DFT results

LAK on r2SCAN geometries gives β-Ga2O3 (C2/m) with Br on 2.78% of the O sites (1.6×10²¹ cm⁻³) (periodic array of neutral dopants, site beside 3 Ga (1 of them tetrahedral), at the undoped r2SCAN lattice, no spin-orbit coupling) (remark: the same calculation in HSE06 missed its lab check; forms that distort the whole host were lower) a computed doping-induced change in the separation of the host-like conduction and valence band edges of -0.067 eV.
optB88-vdW//rev-vdW-DF2 gives the elementary step AlF2* + * → AlF* + F* on Rh(211) (remark: this method puts whole depositions too far uphill) a ΔE_rxn (species adsorbed separately) of 0.36 eV.
rev-vdW-DF2 predicts that Zr on W's site in free-standing monolayer 2H-WS2 (remark: not checked against measurements) has an E^f[D^0] with hcp Zr and bcc W as reservoirs of -0.43 eV.
optB88-vdW//rev-vdW-DF2 gives incoming H atom adsorbed on Mo(321) with 10.8 O per nm² already on the surface (1.11 nm² surface supercell) (remark: the same calculation in rev-vdW-DF2 missed its lab check on clean surfaces) an E_f [reference species: H2(g)] of -0.79 eV and an E_ads − E_ads(clean surface), positive if weaker of -0.03 eV.
scalar-relativistic PBE0 predicts that an isolated system of one neutral argon atom and one neutral tin atom (vs. E_cm, classical scattering on the repulsive part of V(r), lowest state found) (remark: not checked against measurements) has a momentum-transfer cross section at 100 eV of 4.58 Å², a momentum-transfer cross section at 300 eV of 2.67 Å², a momentum-transfer cross section at 1000 eV of 1.38 Å² and a momentum-transfer cross section at 3000 eV of 0.673 Å².
PBEsol ΔSCF on r2SCAN+rVV10 geometries gives a surface Zn atom (bonded to 3 O, and to O of the adsorbate; 1.5 Å below the adsorbate-free surface's top heavy atom) beside reacted H2O2 (split into HO2 (on Zn) and H (on O)) on InGaZnO4 (amorphous, bare surface) (θ = 0.86 nm⁻²) (remark: its lab check passed, but had no case like this; one small patch, and a learned potential made the glass; other products may be lower) a Zn 2p3/2 CLS relative to the substrate component of 0.14 eV.
harmonic transition-state theory on r2SCAN+rVV10//rev-vdW-DF2 predicts that the elementary step CH3NHCH2* + * → CH3NHCH* + H* on Ru(0001) (remark: the same calculation in rev-vdW-DF2 missed its lab check on barriers) has a log10(k_f/s⁻¹) at 200 °C of 10.4, a log10(k_f/s⁻¹) at 300 °C of 10.9, a log10(k_f/s⁻¹) at 400 °C of 11.2 and a log10 of the reverse rate constant in s⁻¹ at 300 °C, per site at unit coverages of 7.7.
transition-state theory with Eckart tunneling on ωB97M-V//ωB97X-D3(BJ) gives the reaction of Zn(C2H5)2 with SiH4 to form Zn(C2H5)(SiH3) and C2H6 in the gas phase (remark: not checked against measurements) a log10 P_rxn (per collision, T = 100 °C, high-pressure limit) of -27.1, a log10 P_rxn (per collision, T = 200 °C, high-pressure limit) of -22.2, a log10 P_rxn (per collision, T = 300 °C, high-pressure limit) of -19.0 and a log10 P_rxn (per collision, T = 400 °C, high-pressure limit) of -16.7.
HSE06 ΔSCF on HSE06+D3(BJ) geometries gives an Al atom (bonded to 5 O at 1.72 to 2.12 Å; 5.0 Å into the amorphous Al2O3 from the interface) in a stack of single-layer WSe2 with an amorphous Al2O3 overlayer (remark: atoms' shifts narrowly missed their lab check; one small model of the interface; the frozen core made Al's shifts 12% off in test molecules) an Al 2p binding energy shift relative to the average inside the amorphous Al2O3 of 0.00 eV.
RPBE//rev-vdW-DF2 predicts that the dissociation of adsorbed Mo(NH2)Br3 into adsorbed Mo(NH2)Br2 and Br on Mo/N-terminated β-Mo2N(001) (remark: this method puts whole depositions too far uphill) has a ΔE_rxn (species adsorbed separately) of 0.26 eV.
optB88-vdW//r2SCAN+rVV10 gives the reaction N-H* + RuCpEt(CO)2 → N-RuEt(CO)2* + CpH (RuCpEt(CO)2 = dicarbonyl(cyclopentadienyl)(ethyl)ruthenium) at a full inhibitor layer of acetylacetone (enol) (bound by Hacac + NH2* → C5H7O2* + NH3; 3.4 per nm²), less one molecule per cell, on amorphous Si3N4 with 4.3 NH2 and 4.3 NH per nm² (1.16 nm² cell) (remark: not checked against measurements; an unconfirmed saddle; its edge-sharing tetrahedra may be unusually reactive; one patch of a glass that a learned potential made; the slab has a lower form) a transition-state energy referenced to the reactants at infinite separation of 1.47 eV, an activation barrier from the adsorbed state of 2.61 eV and a TS energy on the inhibited surface relative to that on the uninhibited surface, each at its best site of 0.84 eV.
DFT-PBEsol predicts that the fcc Cu(111) / Zr-terminated CrB-type ZrSi(010) junction (listed bottom to top, 15:6 surface-cell match, strain ≤ 1.5%, close-packed rows parallel) (remark: the same calculation in r2SCAN missed its lab check; an idealized interface) has a work of adhesion between lower copper and upper ZrSi of 2.73 J/m^2.
RPBE predicts that F adatom on clean Ti(0001) (θ = 0.84 nm⁻²) (remark: the same calculation in r2SCAN+rVV10 missed its lab check; the slab's magnetism is unchecked) has an adsorption energy (negative if bound) of -6.13 eV and an E(adsorbate/surface) − E(surface) − ½E(F2) of -5.15 eV.
B2GP-PLYP-D3(BJ)//ωB97X-D3(BJ) predicts that gas-phase InHF2 fragmenting into InHF and atomic fluorine (remark: not checked against measurements) has a BDE(0 K) of 4.72 eV.
r2SCAN+rVV10 predicts that the reaction Si-O + NH3 → Si-NH2 + H-O of one molecule with one Si-O bond in amorphous SiO2 (at one 1.61 Å bond picked as typical, with the attacked Si bonded to 4 O, and the leaving O to 2 Si at an angle of 158° to the bond, before the molecule comes) (remark: a learned potential made the glass) has a net Bader charge of the silicon atom under attack of 3.27 e and a Bader charge on the leaving O atom of -1.64 e.
HISS predicts that zirconium-site silicon in monoclinic zirconium dioxide (spin magnetic moments of 0 and 1 μB in charge states 0 and -1, respectively, metastable in charge state -1) (remark: the host also self-traps holes; such values missed their lab check) has an emission linewidth at 0 K for hole capture by the -1 charge state of 0.56 eV.